Relaxed structures from a DFT study of these cases:
- tricarbonyl(trimethylenemethane)ruthenium adsorbed on a full inhibitor layer of phenylphosphonic acid (bound by PhPO3H2 + OH* → PC6H6O3* + H2O; 3.4 per nm²) on amorphous SiO2 with 4.1 OH per nm²
- the reaction [C6H6O3P]* + Ru(tmm)(CO)3 → [C6H6O3P]Ru(tmm)(CO)2* + CO (Ru(tmm)(CO)3 = tricarbonyl(trimethylenemethane)ruthenium) at a full inhibitor layer of phenylphosphonic acid (bound by PhPO3H2 + OH* → PC6H6O3* + H2O; 3.4 per nm²) on amorphous SiO2 with 4.1 OH per nm²
- the reaction O-H* + Ru(tmm)(CO)3 → O-Ru(CO)3(tmm·H)* (Ru(tmm)(CO)3 = tricarbonyl(trimethylenemethane)ruthenium) at a full inhibitor layer of phenylphosphonic acid (bound by PhPO3H2 + OH* → PC6H6O3* + H2O; 3.4 per nm²) on amorphous SiO2 with 4.1 OH per nm²
- the reaction Ru(tmm)(CO)3 → Ru(tmm)(CO)2* + CO (Ru(tmm)(CO)3 = tricarbonyl(trimethylenemethane)ruthenium) at a full inhibitor layer of phenylphosphonic acid (bound by PhPO3H2 + OH* → PC6H6O3* + H2O; 3.4 per nm²) on amorphous SiO2 with 4.1 OH per nm²
- tricarbonyl(trimethylenemethane)ruthenium adsorbed on a full inhibitor layer of phenylphosphonic acid (bound by PhPO3H2 + OH* → PC6H6O3* + H2O; 3.4 per nm²), less one molecule per cell, on amorphous SiO2 with 4.1 OH per nm²
- the reaction O-H* + Ru(tmm)(CO)3 → O-Ru(CO)3(tmm·H)* (Ru(tmm)(CO)3 = tricarbonyl(trimethylenemethane)ruthenium) at a full inhibitor layer of phenylphosphonic acid (bound by PhPO3H2 + OH* → PC6H6O3* + H2O; 3.4 per nm²), less one molecule per cell, on amorphous SiO2 with 4.1 OH per nm²
- the reaction [C6H6O3P]* + Ru(tmm)(CO)3 → [C6H6O3P]Ru(tmm)(CO)2* + CO (Ru(tmm)(CO)3 = tricarbonyl(trimethylenemethane)ruthenium) at a full inhibitor layer of phenylphosphonic acid (bound by PhPO3H2 + OH* → PC6H6O3* + H2O; 3.4 per nm²), less one molecule per cell, on amorphous SiO2 with 4.1 OH per nm²
- the reaction Ru(tmm)(CO)3 → Ru(tmm)(CO)2* + CO (Ru(tmm)(CO)3 = tricarbonyl(trimethylenemethane)ruthenium) at a full inhibitor layer of phenylphosphonic acid (bound by PhPO3H2 + OH* → PC6H6O3* + H2O; 3.4 per nm²), less one molecule per cell, on amorphous SiO2 with 4.1 OH per nm²

They can include metastable forms and reference structures, such as a clean host or a free molecule. Learned potentials proposed many of the starting structures, and made any amorphous part.

A slab (C37H43O73P5RuSi29), relaxed in r2SCAN+rVV10 with the first 34 atoms held:
188
Lattice="12.0481 0 0 -0.1842 12.0409 0 0 0 32.5" pbc="T T F"
H 6.495 8.504 6
H 1.397 2.37 6.221
H 5.891 4.253 6.189
H 11.44 11.547 6.236
O 0.269 11.591 6.618
O 0.771 2.226 6.933
O 8.161 3.645 7.092
H 10.633 4.226 7.212
Si 6.606 3.958 7.436
Si 6.571 8.685 7.449
Si 0.771 0.764 7.654
O 7.192 10.182 7.744
H 2.94 4.14 7.884
Si 9.444 3.98 8.027
O 5.941 2.668 8.148
O 7.549 7.546 8.092
O 5.076 8.57 8.086
O 2.237 0.405 8.21
O 6.488 5.182 8.481
O 9.145 0.083 8.704
O 11.695 0.874 8.784
O 9.067 5.368 8.81
O 3.884 10.753 8.875
O 9.703 2.679 8.951
Si 7.654 6.183 8.968
Si 7.948 10.878 9.001
Si 3.326 0.06 9.347
Si 10.2 1.178 9.301
Si 4.285 9.267 9.312
O 8.806 9.659 9.647
O 2.968 8.441 9.835
O 6.863 11.426 10.101
O 5.329 9.28 10.562
O 2.308 11.819 10.685
Si 2.992 4.306 9.325
O 3.013 5.897 9.492
O 4.475 1.158 9.663
Si 5.349 2.519 9.657
O 4.348 3.731 9.993
O 1.752 3.617 10.107
O 7.307 6.468 10.516
Si 2.844 7.035 10.594
O 6.521 2.652 10.78
O 10.323 1.081 10.907
Si 9.202 9.475 11.213
O 1.397 6.828 11.297
O 11.702 3.261 11.55
O 10.681 10.024 11.464
Si 1.263 3.336 11.628
O 4.122 7.054 11.61
O 9.043 3.158 11.743
O 9.019 7.963 11.735
Si 7.115 11.478 11.719
Si 10.443 2.337 11.943
Si 4.982 8.41 11.928
Si 7.598 2.463 11.971
Si 7.677 7.079 11.96
Si 1.97 0.324 12.101
O 7.894 0.88 12.069
O 1.96 1.954 12.149
O 8.196 10.367 12.099
O 0.272 11.895 12.299
O 6.418 7.958 12.521
O 1.664 4.595 12.589
H 4.166 3.525 12.792
Si 1.169 6.136 12.755
Si 11.424 10.645 12.754
O 5.927 11.247 12.808
O 4.018 9.307 12.865
O 7.977 5.909 13.015
O 0.357 9.44 13.201
O 2.697 11.656 13.241
O 10.746 1.784 13.427
O 11.722 6.12 13.389
O 7.09 2.869 13.457
H 5.562 5.348 13.661
O 1.928 7.199 13.739
C 4.128 3.772 13.846
Si 3.346 10.33 13.92
O 10.38 11.236 13.868
C 4.909 4.804 14.332
Si 1.147 8.536 14.285
H 2.732 2.217 14.359
O 9.344 4.164 14.433
Si 5.885 11.402 14.437
Si 10.264 0.678 14.5
Si 8.628 5.594 14.46
C 3.328 3.043 14.72
O 8.724 1.08 14.809
Si 7.372 1.977 14.785
O 2.299 9.512 14.846
O 6.167 0.899 14.853
Si 11.286 6.609 14.895
O 9.692 6.763 14.865
O 4.467 10.856 14.943
O 7.021 10.54 15.214
H 9.801 3.885 15.292
O -0.012 8 15.276
O 7.497 5.642 15.613
C 4.915 5.083 15.702
O 11.101 0.739 15.882
O 11.809 5.58 16.037
O 5.962 7.559 15.973
O 7.19 2.877 16.131
C 3.287 3.363 16.065
H 6.834 8.067 16.154
P 6.201 6.078 16.382
O 8.125 8.769 16.54
H 1.584 10.961 16.509
O 10.455 3.557 16.617
C 4.089 4.374 16.567
P 7.663 10.175 16.619
H 2.673 2.78 16.726
H 5.116 0.94 16.875
O 8.829 11.178 16.855
H 4.795 9.483 17.068
H 8.715 0.048 17.152
O 1.008 1.604 17.169
P 11.382 4.576 17.185
P 11.805 0.809 17.289
H 9.49 6.855 17.259
H 2.147 8.693 17.305
C 1.003 10.506 17.3
H 0.827 3.029 17.515
H 4.117 4.572 17.63
P 7.428 2.609 17.675
C 4.929 1.373 17.848
O 8.4 1.477 17.83
O 0.654 4.017 17.759
O 6.407 5.835 17.843
C 1.33 9.238 17.761
C 5.192 9.976 17.946
C -0.068 11.199 17.855
H 3.002 0.464 18.024
C 6.509 10.45 17.962
H 9.879 1.587 18.1
H 7.319 4.751 18.145
O 7.936 3.915 18.302
C 9.726 6.532 18.265
O 10.834 1.376 18.351
C 5.86 2.231 18.431
O 3.598 6.969 18.426
C 3.732 1.109 18.492
C 10.668 5.533 18.512
C 0.616 8.674 18.81
C 11.266 10.631 18.913
H 3.364 9.796 19.045
H 8.322 7.899 19.106
C 4.39 10.141 19.065
C 7.006 11.046 19.128
H 0.868 7.684 19.172
H 8.027 11.397 19.168
C 9.057 7.132 19.322
C 11.618 9.379 19.395
H 10.453 11.183 19.365
C 3.723 6.909 19.56
C 3.445 1.704 19.714
C 5.588 2.797 19.679
C 10.952 5.158 19.829
H 11.685 4.384 20.02
H 6.318 3.448 20.136
H 2.491 1.517 20.194
H 11.072 8.945 20.222
C 4.878 10.772 20.202
C 6.191 11.214 20.238
C 4.381 2.537 20.314
H 6.347 5.651 20.614
C 9.33 6.748 20.63
H 6.343 8.092 20.724
C 10.287 5.77 20.882
H 4.228 10.918 21.056
H 6.585 11.702 21.122
H 4.165 2.995 21.271
C 5.796 5.622 21.546
Ru 3.903 6.832 21.467
H 8.801 7.215 21.454
C 2.632 5.428 21.718
C 5.796 8.023 21.657
C 2.721 8.286 21.829
O 1.881 4.581 21.896
H 10.51 5.475 21.901
H 5.682 4.655 22.02
O 2.055 9.188 22.064
H 5.673 8.946 22.208
C 5.781 6.787 22.37
C 4.882 6.738 23.483
H 4.738 5.795 23.995
H 4.744 7.63 24.081

A slab (C37H43O73P5RuSi29), relaxed in r2SCAN+rVV10 with the first 34 atoms held:
188
Lattice="12.0481 0 0 -0.1842 12.0409 0 0 0 32.5" pbc="T T F"
H 6.495 8.504 6
H 1.397 2.37 6.221
H 5.891 4.253 6.189
H 11.44 11.547 6.236
O 0.269 11.591 6.618
O 0.771 2.226 6.933
O 8.161 3.645 7.092
H 10.633 4.226 7.212
Si 6.606 3.958 7.436
Si 6.571 8.685 7.449
Si 0.771 0.764 7.654
O 7.192 10.182 7.744
H 2.94 4.14 7.884
Si 9.444 3.98 8.027
O 5.941 2.668 8.148
O 7.549 7.546 8.092
O 5.076 8.57 8.086
O 2.237 0.405 8.21
O 6.488 5.182 8.481
O 9.145 0.083 8.704
O 11.695 0.874 8.784
O 9.067 5.368 8.81
O 3.884 10.753 8.875
O 9.703 2.679 8.951
Si 7.654 6.183 8.968
Si 7.948 10.878 9.001
Si 3.326 0.06 9.347
Si 10.2 1.178 9.301
Si 4.285 9.267 9.312
O 8.806 9.659 9.647
O 2.968 8.441 9.835
O 6.863 11.426 10.101
O 5.329 9.28 10.562
O 2.308 11.819 10.685
Si 3.007 4.309 9.331
O 3 5.899 9.513
O 4.471 1.163 9.663
Si 5.359 2.516 9.667
O 4.372 3.744 9.991
O 1.78 3.606 10.121
O 7.298 6.466 10.508
Si 2.831 7.042 10.613
O 6.51 2.616 10.825
O 10.346 1.103 10.901
Si 9.178 9.47 11.217
O 1.389 6.826 11.336
O 11.707 3.309 11.531
O 10.656 10.027 11.458
Si 1.272 3.343 11.638
O 4.11 7.064 11.627
O 9.038 3.186 11.732
O 9.023 7.953 11.729
Si 7.114 11.498 11.714
Si 10.449 2.378 11.91
Si 7.683 7.065 11.949
Si 4.992 8.408 11.932
Si 7.621 2.443 11.998
Si 1.967 0.315 12.103
O 7.974 0.869 12.067
O 8.137 10.332 12.099
O 1.926 1.943 12.162
O 0.279 11.862 12.305
O 6.431 7.947 12.51
O 1.686 4.592 12.612
Si 1.163 6.124 12.797
Si 11.402 10.632 12.75
O 5.878 11.389 12.77
O 4.056 9.326 12.875
O 8.005 5.869 12.969
H 4.156 2.705 13.064
O 0.293 9.411 13.237
O 2.711 11.663 13.24
O 10.733 1.834 13.393
O 7.157 2.814 13.51
O 11.726 6.066 13.47
H 5.524 4.69 13.556
O 1.913 7.202 13.771
O 10.335 11.26 13.813
Si 3.362 10.338 13.924
C 4.012 3.238 13.996
C 4.782 4.355 14.269
Si 1.121 8.533 14.316
Si 5.884 11.479 14.406
Si 10.331 0.706 14.466
Si 8.533 5.605 14.473
O 9.216 4.158 14.598
H 2.478 1.916 14.72
O 2.289 9.526 14.822
O 6.229 0.931 14.95
O 8.826 1.105 14.945
Si 7.46 1.987 14.884
C 3.068 2.802 14.919
O 9.636 6.736 14.886
O 4.49 10.887 14.941
Si 11.238 6.588 14.953
O 7.104 10.61 15.015
O 5.549 7.554 15.328
O -0.026 7.971 15.316
O 7.233 5.698 15.449
H 9.614 3.958 15.507
C 4.643 5.007 15.494
H 6.403 8.095 15.495
O 11.408 0.773 15.687
P 5.851 6.188 16.015
C 2.869 3.499 16.102
O 11.674 5.573 16.149
O 7.753 8.507 16.085
O 7.284 2.874 16.243
P 7.699 9.966 16.334
C 3.665 4.594 16.402
O 9.096 10.595 16.537
H 1.604 11.276 16.461
H 2.128 3.157 16.809
O 10.134 3.753 16.929
H 5.034 9.138 17.11
H 9.223 11.456 17.054
H 5.407 0.812 17.188
H 9.1 6.911 17.19
H 2.578 9.148 17.232
C 1.102 10.698 17.227
P 11.464 0.703 17.282
P 11.122 4.768 17.403
H 3.562 5.099 17.355
O 5.937 6.242 17.509
C 1.656 9.505 17.672
O 10.013 0.704 17.751
O 0.365 1.742 17.771
P 7.203 3.043 17.806
C 6.694 10.355 17.765
C -0.105 11.15 17.754
C 4.942 1.444 17.932
H 6.806 5.265 17.941
C 5.442 9.743 17.911
H 0.333 3.114 17.96
H 3.208 0.2 18.105
H 9.038 1.661 18.069
O 0.315 4.162 18.089
O 7.498 4.482 18.195
C 9.402 6.791 18.222
C 3.703 1.1 18.446
C 5.575 2.611 18.366
O 8.183 2.097 18.494
C 10.427 5.915 18.586
C 1.02 8.765 18.661
C 11.31 10.402 18.749
C 7.215 11.098 18.828
H 8.19 11.557 18.752
H 7.904 8.157 18.895
H 1.447 7.827 18.999
C 4.739 9.877 19.098
C 8.72 7.511 19.192
C 11.873 9.219 19.203
H 3.779 9.393 19.212
H 10.374 10.747 19.171
C 4.961 3.422 19.325
C 3.089 1.909 19.397
H 5.452 4.324 19.667
H 2.11 1.636 19.772
H 10.638 2.546 19.776
C 3.719 3.067 19.835
C 10.779 5.796 19.935
H 11.369 8.641 19.967
C 6.494 11.247 20.005
C 5.259 10.631 20.144
H 11.576 5.124 20.222
H 9.171 0.725 20.438
C 9.058 7.371 20.533
C 11.244 2.343 20.649
H 3.242 3.703 20.572
H 0.145 2.863 20.697
H 6.901 11.844 20.812
C 10.097 6.524 20.902
H 4.698 10.738 21.064
C 9.794 0.54 21.303
C 11.118 1.078 21.301
H 8.511 7.923 21.289
O 7.67 3.89 21.438
C 8.574 3.34 21.872
H 10.375 6.424 21.944
H 9.411 11.677 21.866
C 11.825 0.957 22.537
H 0.739 1.446 22.638
Ru 10.081 2.374 22.556
H 11.677 0.069 23.139
C 10.986 3.863 23.329
O 11.575 4.749 23.755
C 9.24 1.73 24.151
O 8.757 1.302 25.095

A slab (C37H43O73P5RuSi29), relaxed in r2SCAN+rVV10 with the first 34 atoms held:
188
Lattice="12.0481 0 0 -0.1842 12.0409 0 0 0 32.5" pbc="T T F"
H 6.495 8.504 6
H 1.397 2.37 6.221
H 5.891 4.253 6.189
H 11.44 11.547 6.236
O 0.269 11.591 6.618
O 0.771 2.226 6.933
O 8.161 3.645 7.092
H 10.633 4.226 7.212
Si 6.606 3.958 7.436
Si 6.571 8.685 7.449
Si 0.771 0.764 7.654
O 7.192 10.182 7.744
H 2.94 4.14 7.884
Si 9.444 3.98 8.027
O 5.941 2.668 8.148
O 7.549 7.546 8.092
O 5.076 8.57 8.086
O 2.237 0.405 8.21
O 6.488 5.182 8.481
O 9.145 0.083 8.704
O 11.695 0.874 8.784
O 9.067 5.368 8.81
O 3.884 10.753 8.875
O 9.703 2.679 8.951
Si 7.654 6.183 8.968
Si 7.948 10.878 9.001
Si 3.326 0.06 9.347
Si 10.2 1.178 9.301
Si 4.285 9.267 9.312
O 8.806 9.659 9.647
O 2.968 8.441 9.835
O 6.863 11.426 10.101
O 5.329 9.28 10.562
O 2.308 11.819 10.685
Si 3.007 4.303 9.332
O 3.005 5.894 9.507
O 4.471 1.162 9.662
Si 5.359 2.515 9.663
O 4.373 3.741 9.994
O 1.784 3.593 10.123
O 7.312 6.453 10.513
Si 2.838 7.038 10.606
O 6.521 2.616 10.804
O 10.345 1.097 10.903
Si 9.188 9.476 11.215
O 1.392 6.816 11.319
O 11.715 3.291 11.543
O 10.662 10.041 11.465
Si 1.28 3.33 11.642
O 4.117 7.06 11.619
O 9.044 3.182 11.733
O 9.037 7.956 11.723
Si 7.114 11.497 11.717
Si 10.449 2.367 11.917
Si 7.699 7.068 11.945
Si 5.001 8.404 11.931
Si 7.617 2.452 11.989
Si 1.981 0.307 12.115
O 7.959 0.874 12.081
O 8.146 10.336 12.097
O 1.94 1.937 12.181
O 0.299 11.841 12.352
O 6.442 7.944 12.493
O 1.7 4.585 12.605
Si 1.18 6.12 12.782
Si 11.381 10.635 12.781
O 5.89 11.361 12.781
O 4.064 9.319 12.872
H 4.146 2.996 13.018
O 8.028 5.889 12.985
O 2.746 11.664 13.236
O 0.217 9.386 13.306
O 10.72 1.827 13.403
O 7.127 2.856 13.481
H 5.445 5.031 13.473
O 11.75 6.053 13.468
O 1.929 7.208 13.742
O 10.289 11.275 13.814
Si 3.383 10.332 13.922
C 4.071 3.473 13.988
C 4.798 4.623 14.24
Si 1.129 8.519 14.325
Si 5.888 11.482 14.415
Si 10.289 0.713 14.487
Si 8.556 5.656 14.491
O 9.199 4.19 14.628
H 2.721 2.004 14.791
O 2.289 9.529 14.797
O 6.213 0.95 14.915
Si 7.411 2.044 14.868
O 9.689 6.765 14.884
O 8.812 1.212 14.971
C 3.269 2.92 14.981
Si 11.281 6.558 14.957
O 4.497 10.883 14.952
O 7.111 10.646 15.065
O 5.742 7.822 15.336
O 0.05 7.903 15.374
H 9.601 3.948 15.505
C 4.742 5.215 15.504
O 7.311 5.858 15.509
O 11.435 0.771 15.657
H 7.19 8.367 15.756
P 5.92 6.471 15.939
O 11.664 5.469 16.111
O 7.133 2.98 16.17
C 3.173 3.533 16.222
O 8.047 8.722 16.172
P 7.871 10.249 16.39
C 3.909 4.679 16.487
O 9.15 10.981 16.542
H 2.075 11.415 16.573
H 2.563 3.091 16.995
O 10.221 3.618 16.965
P 11.792 0.636 17.187
H 5.524 0.764 17.21
H 9.203 6.802 17.227
H 5.333 9.076 17.233
C 1.51 10.736 17.201
H 3.081 9.29 17.29
P 11.21 4.664 17.392
H 9.803 0.076 17.478
H 3.875 5.13 17.471
O 5.982 6.542 17.49
O 0.729 1.673 17.584
C 2.085 9.546 17.626
C 0.212 11.065 17.58
P 7.166 3.17 17.745
H 0.564 3.064 17.83
O 10.427 0.733 17.935
H 9.186 2.549 17.9
H 6.527 5.744 17.856
C 6.859 10.458 17.855
C 5.092 1.323 18.028
O 0.442 4.085 18.024
C 5.704 9.693 18.042
O 7.366 4.588 18.124
O 8.312 2.233 18.247
C 9.532 6.697 18.251
H 3.321 11.962 18.335
C 5.672 2.518 18.45
C 11.548 10.192 18.411
C 1.376 8.686 18.452
C 10.546 5.8 18.597
C 3.947 0.855 18.651
H 10.541 10.434 18.725
H 1.822 7.753 18.781
C 0.084 9.014 18.848
H 8.22 11.847 18.784
H 8.119 8.143 18.947
C 7.342 11.234 18.912
C 8.916 7.465 19.228
C 5.068 9.69 19.276
H 4.185 9.081 19.422
C 5.087 3.245 19.491
H 11.577 8.349 19.495
C 3.359 1.582 19.679
H 11.118 2.311 19.774
H 5.545 4.172 19.815
C 10.943 5.691 19.934
H 2.449 1.215 20.139
C 3.929 2.778 20.098
C 6.693 11.24 20.138
H 11.73 4.999 20.205
C 5.561 10.457 20.325
H 9.739 0.411 20.409
C 9.306 7.344 20.557
C 11.681 2.186 20.688
H 0.543 2.767 20.77
H 3.474 3.351 20.898
C 10.324 6.464 20.908
H 7.074 11.859 20.942
C 10.313 0.308 21.319
O 7.961 3.558 21.283
H 8.817 7.939 21.32
H 5.057 10.45 21.284
C 11.596 0.935 21.376
C 8.875 3.059 21.753
H 10.638 6.378 21.941
H 9.956 11.456 21.908
Ru 10.405 2.197 22.526
C 0.186 0.904 22.656
H 1.105 1.461 22.793
H 0.062 0.028 23.28
C 11.162 3.756 23.317
O 11.657 4.688 23.765
C 9.52 1.53 24.084
O 9.007 1.089 25.007

A slab (C30H37O70P5Si29), relaxed in r2SCAN+rVV10 with the first 34 atoms held:
171
Lattice="12.0481 0 0 -0.1842 12.0409 0 0 0 30" pbc="T T F"
H 6.495 8.504 6
H 1.397 2.37 6.221
H 5.891 4.253 6.189
H 11.44 11.547 6.236
O 0.269 11.591 6.618
O 0.771 2.226 6.933
O 8.161 3.645 7.092
H 10.633 4.226 7.212
Si 6.606 3.958 7.436
Si 6.571 8.685 7.449
Si 0.771 0.764 7.654
O 7.192 10.182 7.744
H 2.94 4.14 7.884
Si 9.444 3.98 8.027
O 5.941 2.668 8.148
O 7.549 7.546 8.092
O 5.076 8.57 8.086
O 2.237 0.405 8.21
O 6.488 5.182 8.481
O 9.145 0.083 8.704
O 11.695 0.874 8.784
O 9.067 5.368 8.81
O 3.884 10.753 8.875
O 9.703 2.679 8.951
Si 7.654 6.183 8.968
Si 7.948 10.878 9.001
Si 3.326 0.06 9.346
Si 10.2 1.178 9.301
Si 4.285 9.267 9.312
O 8.806 9.659 9.647
O 2.968 8.441 9.835
O 6.863 11.426 10.101
O 5.329 9.28 10.562
O 2.308 11.819 10.685
Si 3.007 4.302 9.332
O 3.005 5.893 9.506
O 4.471 1.162 9.663
Si 5.359 2.514 9.663
O 4.372 3.74 9.994
O 1.783 3.59 10.121
O 7.311 6.455 10.512
Si 2.838 7.037 10.605
O 6.526 2.616 10.799
O 10.348 1.096 10.903
Si 9.189 9.479 11.215
O 1.392 6.815 11.316
O 11.718 3.288 11.549
O 10.659 10.05 11.469
Si 1.283 3.328 11.642
O 4.118 7.059 11.618
O 9.047 3.179 11.736
O 9.04 7.958 11.721
Si 7.113 11.496 11.718
Si 10.452 2.363 11.922
Si 7.701 7.07 11.943
Si 5.002 8.402 11.93
Si 7.619 2.45 11.985
Si 1.984 0.306 12.117
O 7.961 0.873 12.077
O 8.144 10.334 12.098
O 1.944 1.936 12.181
O 0.304 11.839 12.361
O 6.443 7.943 12.493
O 1.707 4.585 12.601
Si 1.184 6.117 12.78
Si 11.381 10.636 12.787
O 5.892 11.363 12.787
O 4.066 9.317 12.871
H 4.168 2.996 13.025
O 8.032 5.889 12.979
O 2.754 11.666 13.235
O 0.21 9.38 13.308
O 10.723 1.821 13.408
O 7.119 2.852 13.473
H 5.484 5.02 13.48
O 11.756 6.044 13.47
O 1.932 7.208 13.739
O 10.294 11.275 13.827
Si 3.385 10.332 13.92
C 4.08 3.486 13.987
C 4.815 4.631 14.238
Si 1.129 8.516 14.323
Si 5.888 11.482 14.422
Si 10.284 0.714 14.497
Si 8.561 5.655 14.484
O 9.199 4.187 14.615
H 2.699 2.043 14.783
O 2.286 9.531 14.791
O 6.206 0.952 14.923
Si 7.403 2.046 14.862
O 9.694 6.762 14.88
O 8.803 1.213 14.964
C 3.252 2.956 14.971
Si 11.286 6.549 14.959
O 4.498 10.878 14.955
O 7.113 10.651 15.076
O 5.759 7.84 15.349
O 0.056 7.894 15.375
H 9.599 3.937 15.494
C 4.741 5.241 15.492
O 7.315 5.863 15.5
O 11.412 0.782 15.684
H 7.213 8.378 15.774
P 5.93 6.483 15.937
O 11.664 5.461 16.115
O 7.13 2.995 16.154
C 3.133 3.591 16.198
O 8.067 8.739 16.19
P 7.876 10.266 16.403
C 3.876 4.733 16.463
O 9.148 11.008 16.557
H 2.079 11.43 16.592
O 10.211 3.595 16.934
H 2.501 3.169 16.964
P 11.787 0.628 17.208
H 9.242 6.836 17.214
H 5.307 9.139 17.189
C 1.51 10.735 17.198
H 5.504 0.759 17.291
H 3.083 9.291 17.265
P 11.196 4.636 17.381
H 3.823 5.2 17.438
H 9.8 0.098 17.537
O 6 6.536 17.49
O 0.739 1.652 17.602
C 2.085 9.536 17.6
C 0.205 11.048 17.571
P 7.169 3.177 17.728
H 0.547 3.031 17.841
H 6.56 5.745 17.844
H 9.166 2.474 17.919
C 6.856 10.468 17.865
O 10.441 0.735 17.989
O 0.42 4.056 18.024
C 5.678 9.731 18.017
C 5.056 1.376 18.058
O 7.412 4.587 18.112
O 8.272 2.192 18.232
C 9.545 6.696 18.242
H 3.421 0.034 18.385
C 5.647 2.583 18.428
C 1.372 8.653 18.397
C 11.536 10.15 18.37
C 10.524 5.764 18.589
C 3.878 0.972 18.665
H 1.818 7.714 18.705
H 10.524 10.377 18.675
C 0.075 8.965 18.786
H 8.158 8.167 18.942
C 7.346 11.207 18.947
H 8.248 11.79 18.857
C 8.93 7.46 19.224
C 5.02 9.722 19.239
C 5.045 3.38 19.406
H 11.564 8.282 19.412
H 4.119 9.134 19.36
C 3.27 1.774 19.624
H 5.51 4.317 19.687
C 10.888 5.611 19.931
C 3.854 2.978 19.995
H 2.329 1.464 20.063
H 11.649 4.889 20.198
C 6.671 11.208 20.159
C 5.513 10.459 20.309
C 9.288 7.299 20.557
H 3.382 3.61 20.738
C 10.271 6.38 20.909
H 7.057 11.797 20.982
H 8.802 7.893 21.322
H 4.99 10.449 21.258
H 10.555 6.257 21.947

A slab (C30H37O70P5Si29), relaxed in r2SCAN+rVV10 with the first 34 atoms held:
171
Lattice="12.0481 0 0 -0.1842 12.0409 0 0 0 30" pbc="T T F"
H 6.495 8.504 6
H 1.397 2.37 6.221
H 5.891 4.253 6.189
H 11.44 11.547 6.236
O 0.269 11.591 6.618
O 0.771 2.226 6.933
O 8.161 3.645 7.092
H 10.633 4.226 7.212
Si 6.606 3.958 7.436
Si 6.571 8.685 7.449
Si 0.771 0.764 7.654
O 7.192 10.182 7.744
H 2.94 4.14 7.884
Si 9.444 3.98 8.027
O 5.941 2.668 8.148
O 7.549 7.546 8.092
O 5.076 8.57 8.086
O 2.237 0.405 8.21
O 6.488 5.182 8.481
O 9.145 0.083 8.704
O 11.695 0.874 8.784
O 9.067 5.368 8.81
O 3.884 10.753 8.875
O 9.703 2.679 8.951
Si 7.654 6.183 8.968
Si 7.948 10.878 9.001
Si 3.326 0.06 9.346
Si 10.2 1.178 9.301
Si 4.285 9.267 9.312
O 8.806 9.659 9.647
O 2.968 8.441 9.835
O 6.863 11.426 10.101
O 5.329 9.28 10.562
O 2.308 11.819 10.685
Si 3.008 4.308 9.332
O 3.002 5.898 9.512
O 4.471 1.163 9.664
Si 5.36 2.515 9.667
O 4.374 3.743 9.993
O 1.781 3.603 10.121
O 7.292 6.468 10.506
Si 2.831 7.041 10.612
O 6.514 2.612 10.823
O 10.348 1.103 10.902
Si 9.174 9.469 11.218
O 1.388 6.823 11.331
O 11.709 3.306 11.534
O 10.65 10.027 11.467
Si 1.274 3.341 11.638
O 4.109 7.064 11.627
O 9.041 3.181 11.737
O 9.02 7.95 11.728
Si 7.111 11.497 11.714
Si 10.452 2.373 11.916
Si 7.678 7.065 11.947
Si 4.99 8.408 11.932
Si 7.623 2.438 11.997
Si 1.966 0.313 12.103
O 7.979 0.864 12.065
O 8.131 10.328 12.101
O 1.927 1.941 12.163
O 0.277 11.861 12.3
O 6.428 7.948 12.51
O 1.69 4.59 12.61
Si 1.163 6.122 12.792
Si 11.402 10.633 12.755
O 5.875 11.394 12.769
O 4.054 9.327 12.875
O 7.996 5.866 12.962
H 4.168 2.693 13.07
O 0.294 9.411 13.24
O 2.704 11.659 13.243
O 10.74 1.831 13.4
O 7.152 2.802 13.508
O 11.725 6.061 13.462
H 5.539 4.676 13.566
O 1.912 7.199 13.768
O 10.346 11.262 13.828
Si 3.358 10.335 13.925
C 4.016 3.233 13.997
C 4.787 4.348 14.272
Si 1.12 8.528 14.316
Si 5.882 11.475 14.406
Si 10.337 0.708 14.48
Si 8.527 5.604 14.465
O 9.209 4.157 14.58
H 2.468 1.923 14.712
O 2.288 9.52 14.825
O 8.828 1.104 14.948
Si 7.461 1.981 14.883
C 3.06 2.807 14.912
Si 11.234 6.58 14.944
O 9.633 6.735 14.873
O 4.485 10.887 14.94
O 6.234 0.923 14.961
O 7.098 10.594 15.006
O 5.541 7.556 15.336
O -0.028 7.961 15.313
O 7.229 5.701 15.443
H 9.614 3.943 15.486
C 4.638 5.009 15.491
H 6.392 8.097 15.504
O 11.405 0.783 15.712
P 5.849 6.187 16.017
C 2.849 3.514 16.087
O 11.663 5.561 16.139
O 7.75 8.503 16.099
O 7.284 2.88 16.235
P 7.697 9.965 16.33
C 3.646 4.608 16.389
O 9.093 10.596 16.524
H 1.617 11.286 16.492
H 2.096 3.185 16.786
O 10.147 3.7 16.88
H 5.021 9.173 17.115
H 9.221 11.454 17.053
H 5.377 0.834 17.212
H 9.203 6.987 17.159
H 2.601 9.156 17.236
C 1.106 10.686 17.235
P 11.449 0.676 17.306
H 3.535 5.12 17.337
P 11.117 4.724 17.373
O 5.94 6.233 17.51
C 1.667 9.491 17.667
C -0.116 11.114 17.749
O 9.997 0.667 17.767
O 0.34 1.701 17.842
P 7.214 3.043 17.796
C 6.697 10.372 17.761
C 4.922 1.488 17.944
H 6.843 5.257 17.933
C 5.437 9.778 17.912
H 0.316 3.073 17.973
H 3.162 0.283 18.134
H 9.034 1.64 18.09
O 0.312 4.128 18.061
O 7.532 4.48 18.185
C 9.444 6.796 18.196
C 5.578 2.649 18.36
C 3.676 1.177 18.462
O 8.169 2.081 18.487
C 10.4 5.848 18.565
C 1.022 8.721 18.626
C 11.29 10.334 18.714
H 8.208 11.563 18.744
C 7.23 11.112 18.82
H 7.985 8.204 18.869
H 1.456 7.782 18.952
C 4.735 9.933 19.098
H 10.341 10.657 19.123
C 8.749 7.499 19.17
C 11.859 9.147 19.154
H 3.767 9.466 19.215
C 4.976 3.488 19.302
C 3.075 2.015 19.395
H 5.479 4.391 19.622
H 2.09 1.773 19.773
C 3.727 3.168 19.815
C 10.669 5.634 19.92
H 11.347 8.546 19.893
C 6.513 11.279 19.997
C 5.269 10.684 20.139
H 11.41 4.898 20.206
H 3.258 3.827 20.535
C 9.009 7.272 20.516
H 6.936 11.875 20.796
C 9.976 6.346 20.89
H 4.706 10.808 21.057
H 8.455 7.816 21.273
H 10.186 6.17 21.938
